Simulation summary

| formula | space group | case | functional | remark | result |
|---|---|---|---|---|---|
| Os₃O₆Br₅Cl | Fmm2 | -1% strain applied along the [100] axis | LDA | - | density of states within about 0.4 eV of the Fermi level 0.678 states/eV per atom |
| Al₄NiCo₅Ti₂ | I4/mmm | +1.5% strain along [001], no Poisson relaxation | BLYP | - | density of states within about 0.4 eV of the Fermi level 0.696 states/eV per atom |
| Si₇C₅Ge₂ | R3m | under 2 GPa | rVV10 | - | density of states within about 0.4 eV of the Fermi level 0.193 states/eV per atom |
| TaMnIr2 | Pmmm | - | r²SCAN-L | not the ground state | density of states within about 0.4 eV of the Fermi level 0.724 states/eV per atom; largest spin moment on one atom 2.325 μB |
| Si₃Nb₄N₇ | R3̄m | under 6 GPa | r2SCAN | - | density of states within about 0.4 eV of the Fermi level 0.373 states/eV per atom |
| orthorhombic Re₂U | - | - | TASK | - | density of states within about 0.4 eV of the Fermi level 1.366 states/eV per atom |
| Sc3As2Bi | P63/mmc | - | TASK | - | density of states within about 0.4 eV of the Fermi level 0.242 states/eV per atom |
| TiAu4 | Pnma | - | HSE06 | - | density of states within about 0.4 eV of the Fermi level 0.311 states/eV per atom |
| 9R-BaRuO3 | R-3m | -0.75% uniaxial strain along [1-100] | LDA | - | density of states within about 0.4 eV of the Fermi level 0.602 states/eV per atom |
| Al₂Cu₁₂MgLi | Imm2 | +1.6% biaxial strain parallel to (010) | MGGAC | - | density of states within about 0.4 eV of the Fermi level 0.261 states/eV per atom |
| C₄N₅Se₃ | P1̄ | under 4.5 GPa | PBEsol+D3 | - | density of states within about 0.4 eV of the Fermi level 0.154 states/eV per atom |
| Sr4Ga2C | I41/amd | - | AM05 | - | density of states within about 0.4 eV of the Fermi level 0.926 states/eV per atom |